HSE06 + SOC predicts that electrons in MoO3 (Pna21) has a Seebeck coefficient S at T = 900 K and doping concentration 1e+18 cm⁻³ of -730 μV K⁻¹, a Seebeck coefficient S at T = 900 K and doping concentration 1e+19 cm⁻³ of -532 μV K⁻¹, a Seebeck coefficient S at T = 900 K and doping concentration 1e+20 cm⁻³ of -335 μV K⁻¹ and a Seebeck coefficient S at T = 900 K and doping concentration 1e+21 cm⁻³ of -147 μV K⁻¹.